Simulation summary

According to DFT-r2SCAN, Ti₃Co [Pnma] has a mean atoms-in-molecules (AIM) basin volume for Ti of 13.8 Å³ and a mean atoms-in-molecules (AIM) basin volume for Co of 20.2 Å³.
At the r²SCAN+rVV10 level, C₅H₇N₃O₃ [P2₁/c] shows a ΔH_f of -0.20 eV atom⁻¹.
At the r²SCAN shifted to the HSE06 gap level, NaYZn₂F₈ [I422] shows a long-wavelength index of refraction of 1.48, an ε_∞ of 2.20, a refractive index at a wavelength of 589 nm of 1.49, an optical anisotropy Δn in the long-wavelength limit of 0.010, a birefringence Δn at 589 nm of 0.010 and a V_d of 92.
According to DFT-r2SCAN, Sc3TiNi4 [P4/mmm] has a C_abs/V of a small sphere in water (400–700 nm) of 16 μm²/μm³ and a C_abs/V of a small sphere in water (700–1350 nm) of 9.2 μm²/μm³.